{"compound": "zinc-blende InP", "space_group": "F-43m", "system": "vacancy on In's site, charge -3, no free-carrier scattering, 1e20 defects/cm³", "method": "PBEsol (partly with r2SCAN force constants) + T-matrix and Boltzmann transport", "remark": "the same calculation in r2SCAN missed its lab check on dopants that give free carriers; the defect's scattering is probably a little low; the change in the bonds probably reaches beyond the atoms calculated; from a small supercell, whose images affect the defect strongly; a lower structure may have been missed; this charge state may not be the stable one", "phonon thermal conductivity at 200 K [W/m-K]": 15.9, "phonon thermal conductivity at 400 K [W/m-K]": 9.96, "phonon thermal conductivity at 600 K [W/m-K]": 7.39}
{"compound": "monoclinic HfO₂", "space_group": "P2₁/c, No. 14", "system": "Be_{Hf} center, defect charge -2, off-center Be resembling an interstitial next to a vacancy, scattering by free carriers excluded, 1e20 defects per cm³, mean over crystal directions", "method": "PBEsol (partly with r2SCAN force constants) + T-matrix and Boltzmann transport", "remark": "the same calculation in r2SCAN missed its lab check on dopants that give free carriers; the defect's scattering is probably a little low; the host's anharmonic force constants fit less well than usual", "phonon thermal conductivity at 200 K [W/m-K]": 13.9, "phonon thermal conductivity at 400 K [W/m-K]": 7.70, "phonon thermal conductivity at 600 K [W/m-K]": 5.52}
{"compound": "GaN (gallium nitride)", "system": "S_{N} center, defect charge +1, conc. 1E20 cm-3, w/o free-carrier scattering, directional avg.", "method": "PBEsol (partly with r2SCAN force constants) + T-matrix and Boltzmann transport", "remark": "the same calculation in r2SCAN missed its lab check on dopants that give free carriers; the defect's scattering is probably a little low", "phonon thermal conductivity at 200 K [W/m-K]": 234, "phonon thermal conductivity at 400 K [W/m-K]": 113, "phonon thermal conductivity at 600 K [W/m-K]": 75.8}
{"compound": "Si", "system": "Hf_{Si} center, neutral charge state, relaxed off-site Hf, defect density 1e20 cm^-3", "method": "HSE06 (partly with r2SCAN force constants) + T-matrix and Boltzmann transport", "remark": "the same calculation in r2SCAN missed its lab check; from a small supercell, whose images affect the defect strongly", "phonon thermal conductivity at 200 K [W/m-K]": 57.4, "phonon thermal conductivity at 400 K [W/m-K]": 37.4, "phonon thermal conductivity at 600 K [W/m-K]": 28.9}
{"compound": "4H-SiC", "space_group": "P6₃mc, No. 186", "system": "Y_{C} center, 4H lattice with 1·10²⁰ cm⁻³ Y_C(k) centers, off-site geometry, +2 charge state, 1 unpaired electron each, ignoring phonon scattering by electrons and holes, average over x, y and z", "method": "HSE06 (partly with r2SCAN force constants) + T-matrix and Boltzmann transport", "remark": "the same calculation in r2SCAN missed its lab check on dopants that give free carriers; the defect's scattering is probably a little low; leaves out scattering by the defect's spin or reorientation; from a small supercell, whose images affect the defect strongly", "phonon thermal conductivity at 200 K [W/m-K]": 174, "phonon thermal conductivity at 400 K [W/m-K]": 90.2, "phonon thermal conductivity at 600 K [W/m-K]": 67.5}
{"compound": "AlN (aluminum nitride)", "system": "Au_{Al} center, defect charge -2, conc. 1E20 cm-3, w/o free-carrier scattering, directional avg.", "method": "r2SCAN + T-matrix and Boltzmann transport", "remark": "this method missed its lab check on dopants that give free carriers; the defect's scattering is probably a little low; may not be converged in the phonon mesh; rough, as an atom is too loosely held to be harmonic", "phonon thermal conductivity at 200 K [W/m-K]": 154, "phonon thermal conductivity at 400 K [W/m-K]": 102, "phonon thermal conductivity at 600 K [W/m-K]": 75.5}
{"compound": "InAs (indium arsenide)", "system": "S_{As} center, 1×10²⁰ cm⁻³ of defects in the +1 charge state, neglecting phonon-carrier scattering", "method": "PBEsol (partly with r2SCAN force constants) + T-matrix and Boltzmann transport", "remark": "the same calculation in r2SCAN missed its lab check on dopants that give free carriers; the defect's scattering is probably a little low; the host's gap nearly or wholly closes in this functional", "phonon thermal conductivity at 200 K [W/m-K]": 27.5, "phonon thermal conductivity at 400 K [W/m-K]": 12.4, "phonon thermal conductivity at 600 K [W/m-K]": 7.63}
{"compound": "diamond-cubic Ge", "space_group": "Fd-3m", "system": "interstitial Na, charge +1, no free-carrier scattering, 1e20 defects/cm³", "method": "HSE06 (partly with r2SCAN force constants) + T-matrix and Boltzmann transport", "remark": "the same calculation in r2SCAN missed its lab check on dopants that give free carriers", "phonon thermal conductivity at 200 K [W/m-K]": 77.5, "phonon thermal conductivity at 400 K [W/m-K]": 39.2, "phonon thermal conductivity at 600 K [W/m-K]": 26.4}
{"compound": "GaP (gallium phosphide)", "system": "Co_{Ga} center, q = -1, S = 3/2, without phonon–carrier scattering, n_def = 1×10²⁰ cm⁻³", "method": "r2SCAN + T-matrix and Boltzmann transport", "remark": "this method missed its lab check on dopants that give free carriers; the defect's scattering is probably a little low; leaves out scattering by the defect's spin or reorientation; the change in the bonds probably reaches beyond the atoms calculated", "phonon thermal conductivity at 200 K [W/m-K]": 134, "phonon thermal conductivity at 400 K [W/m-K]": 62.7, "phonon thermal conductivity at 600 K [W/m-K]": 39.1}
{"compound": "beta-Ga2O3", "space_group": "C2/m", "system": "Nb on Ga's site, octahedral Ga site, charge +2, no free-carrier scattering, 1e20 defects/cm³, averaged over directions", "method": "PBEsol (partly with r2SCAN force constants) + T-matrix and Boltzmann transport", "remark": "the same calculation in r2SCAN missed its lab check on dopants that give free carriers; the defect's scattering is probably a little low", "phonon thermal conductivity at 200 K [W/m-K]": 20.5, "phonon thermal conductivity at 400 K [W/m-K]": 10.4, "phonon thermal conductivity at 600 K [W/m-K]": 7.06}
{"compound": "corundum (Al₂O₃)", "system": "vanadium substituting for aluminum, charge state -1, 3 unpaired electrons, free-carrier scattering neglected, defect concentration 1 × 10²⁰ cm⁻³, directionally averaged", "method": "PBEsol (partly with r2SCAN force constants) + T-matrix and Boltzmann transport", "remark": "the same calculation in r2SCAN missed its lab check on dopants that give free carriers; the defect's scattering is probably a little low; leaves out scattering by the defect's spin or reorientation", "phonon thermal conductivity at 200 K [W/m-K]": 56.6, "phonon thermal conductivity at 400 K [W/m-K]": 22.9, "phonon thermal conductivity at 600 K [W/m-K]": 15.0}
{"compound": "C", "space_group": "Fd-3m", "system": "B on C's site, neutral, 1 unpaired electron, 1e20 defects/cm³", "method": "PBEsol (partly with r2SCAN force constants) + T-matrix and Boltzmann transport", "remark": "the same calculation in r2SCAN missed its lab check; leaves out scattering by the defect's spin or reorientation; the change in the bonds probably reaches beyond the atoms calculated; rough, as its electronic state depends on the k-points; the force constants are rough; sensitive to a small gap between the defect's levels", "phonon thermal conductivity at 200 K [W/m-K]": 2350, "phonon thermal conductivity at 400 K [W/m-K]": 940, "phonon thermal conductivity at 600 K [W/m-K]": 671}
{"compound": "rhombohedral ZnInGaO₄ (zinc indium gallium oxide)", "space_group": "R3m, No. 160", "system": "Sb_{Zn} center, ordered structure, charge state +3, phonon-carrier scattering neglected, defect concentration 1×10²⁰ cm⁻³, directionally averaged", "method": "r2SCAN + T-matrix and Boltzmann transport", "remark": "this method missed its lab check on dopants that give free carriers; the defect's scattering is probably a little low; the real, disordered material conducts heat much less well", "phonon thermal conductivity at 200 K [W/m-K]": 28.0, "phonon thermal conductivity at 400 K [W/m-K]": 13.5, "phonon thermal conductivity at 600 K [W/m-K]": 9.15}
{"compound": "cubic BAs", "system": "Crᵢ center, charge state 0, 1×10²⁰ defects per cm³", "method": "HSE06 (partly with r2SCAN force constants) + T-matrix and Boltzmann transport", "remark": "the same calculation in r2SCAN missed its lab check; from a small supercell, whose images affect the defect strongly", "phonon thermal conductivity at 200 K [W/m-K]": 181, "phonon thermal conductivity at 400 K [W/m-K]": 100, "phonon thermal conductivity at 600 K [W/m-K]": 77.4}
{"compound": "BN", "space_group": "F-43m", "system": "F on N's site, charge +2, no free-carrier scattering, 1e20 defects/cm³", "method": "r2SCAN + T-matrix and Boltzmann transport", "remark": "this method missed its lab check on dopants that give free carriers; the defect's scattering is probably a little low", "phonon thermal conductivity at 200 K [W/m-K]": 694, "phonon thermal conductivity at 400 K [W/m-K]": 351, "phonon thermal conductivity at 600 K [W/m-K]": 280}
{"compound": "GaAs (gallium arsenide)", "system": "Alᵢ center, 1×10²⁰ cm⁻³ of defects in the +1 charge state, neglecting phonon-carrier scattering", "method": "PBEsol (partly with r2SCAN force constants) + T-matrix and Boltzmann transport", "remark": "the same calculation in r2SCAN missed its lab check on dopants that give free carriers; the defect's scattering is probably a little low", "phonon thermal conductivity at 200 K [W/m-K]": 29.6, "phonon thermal conductivity at 400 K [W/m-K]": 16.5, "phonon thermal conductivity at 600 K [W/m-K]": 11.5}
{"compound": "ZnO (zinc oxide)", "system": "Sn_{Zn} center, defect charge +2, conc. 1E20 cm-3, w/o free-carrier scattering, directional avg.", "method": "PBEsol (partly with r2SCAN force constants) + T-matrix and Boltzmann transport", "remark": "the same calculation in r2SCAN missed its lab check on dopants that give free carriers; the defect's scattering is probably a little low; the change in the bonds probably reaches beyond the atoms calculated", "phonon thermal conductivity at 200 K [W/m-K]": 47.8, "phonon thermal conductivity at 400 K [W/m-K]": 24.1, "phonon thermal conductivity at 600 K [W/m-K]": 15.6}
{"compound": "MgO (magnesium oxide)", "system": "Znᵢ center, 1×10²⁰ cm⁻³ of defects in the +2 charge state, neglecting phonon-carrier scattering", "method": "PBEsol (partly with r2SCAN force constants) + T-matrix and Boltzmann transport", "remark": "the same calculation in r2SCAN missed its lab check on dopants that give free carriers; the defect's scattering is probably a little low", "phonon thermal conductivity at 200 K [W/m-K]": 40.6, "phonon thermal conductivity at 400 K [W/m-K]": 25.2, "phonon thermal conductivity at 600 K [W/m-K]": 17.8}
{"compound": "zinc-blende GeSi", "system": "N_{Ge} center, ordered model, charge state 0, 1 unpaired spin, off-center N after relaxation, defect density 1e20 cm^-3", "method": "PBEsol (partly with r2SCAN force constants) + T-matrix and Boltzmann transport", "remark": "the same calculation in r2SCAN missed its lab check; leaves out scattering by the defect's spin or reorientation; from a small supercell, whose images affect the defect strongly; the real, disordered material conducts heat much less well", "phonon thermal conductivity at 200 K [W/m-K]": 53.6, "phonon thermal conductivity at 400 K [W/m-K]": 31.4, "phonon thermal conductivity at 600 K [W/m-K]": 23.5}
{"compound": "AlAs (aluminum arsenide)", "system": "Zn_{Al} center, 1×10²⁰ cm⁻³ of defects in the -1 charge state, neglecting phonon-carrier scattering", "method": "HSE06 (partly with r2SCAN force constants) + T-matrix and Boltzmann transport", "remark": "the same calculation in r2SCAN missed its lab check on dopants that give free carriers; the defect's scattering is probably a little low", "phonon thermal conductivity at 200 K [W/m-K]": 69.8, "phonon thermal conductivity at 400 K [W/m-K]": 38.4, "phonon thermal conductivity at 600 K [W/m-K]": 26.7}
{"compound": "zinc-blende BP", "space_group": "F-43m, No. 216", "system": "Sb_{B} center, 1×10²⁰ cm⁻³ of defects in the +2 charge state, neglecting phonon-carrier scattering", "method": "HSE06 (partly with r2SCAN force constants) + T-matrix and Boltzmann transport", "remark": "the same calculation in r2SCAN missed its lab check on dopants that give free carriers; from a small supercell, whose images affect the defect strongly", "phonon thermal conductivity at 200 K [W/m-K]": 211, "phonon thermal conductivity at 400 K [W/m-K]": 119, "phonon thermal conductivity at 600 K [W/m-K]": 89.0}